{"compound": "Cd2 Hg2 S1 Se2 Te1", "space_group": "#6", "method": "r2SCAN+D3(BJ)", "remark": "doubtful: it includes the strain energy of another functional's geometry", "energy of mixing from Cd2Hg2Se3Te and Cd2Hg2S3Te in the Pm structure [meV/atom]": 2.286}